Calculated properties

Calculations on CuSbTe2 (Pnma) with r2SCAN+rVV10 yield a shear modulus of 22 GPa and a Young's modulus of 56 GPa.